Computed values

compound & symmetry & method & calculated band gap [eV] \\
\hline
AlRh2Mn & No. 123 & HSE & 0.0 \\